{"compound": "C15 LaNi2", "space_group": "Fd-3m", "system": "+0.5% biaxial strain in the (111) plane", "method": "DFT-PBE", "lowest zone-centre optic mode frequency (negative when imaginary) [cm⁻¹]": 95.50}
{"compound": "Nb3VC2", "space_group": "P3m1", "system": "shear strain of +3.6% between the [0001] and [11-20] directions", "method": "PET-OMat-S (machine-learned potential)", "lowest zone-centre optic mode frequency (negative when imaginary) [cm⁻¹]": 48.57}
{"compound": "TaMn2", "space_group": "P6_3/mmc", "system": "(0001)-plane biaxial strain: +1.6%", "method": "DFT-PBEsol", "lowest zone-centre optic mode frequency (negative when imaginary) [cm⁻¹]": 70.15}
{"compound": "SnSi2Ge3", "space_group": "Imm2", "system": "+1% [001] uniaxial strain", "method": "DFT-PBEsol", "lowest zone-centre optic mode frequency (negative when imaginary) [cm⁻¹]": 61.61}
{"compound": "AsSbSeTe2", "system": "ultrathin sheet", "method": "MACE-MPA-0 (machine-learned potential)", "lowest zone-centre optic mode frequency (negative when imaginary) [cm⁻¹]": 47.93}
{"compound": "TiAs", "space_group": "Fm-3m", "system": "-4.5% biaxial strain in the (001) plane", "method": "DFT-PBE", "lowest zone-centre optic mode frequency (negative when imaginary) [cm⁻¹]": 224.8}
{"compound": "hexagonal close-packed Pd", "system": "+2% biaxial strain in (10-10), no Poisson relaxation", "method": "EAM (force field)", "lowest zone-centre optic mode frequency (negative when imaginary) [cm⁻¹]": 62.22}
{"compound": "AlInN2", "space_group": "Cm", "system": "(001)-plane biaxial strain: +0.75%", "method": "DFT-r2SCAN", "lowest zone-centre optic mode frequency (negative when imaginary) [cm⁻¹]": 98.07, "average high-frequency dielectric constant": 5.589, "directionally averaged long-wavelength refractive index": 2.364}